Calculated properties

r2SCAN+rVV10 with HSE06 band edges gives P2/c ScNbO4(110) on F-43m BN(110) a valence-band edge of the film above that of the substrate of -1.88 eV and a conduction-band edge of the film above that of the substrate of -2.54 eV.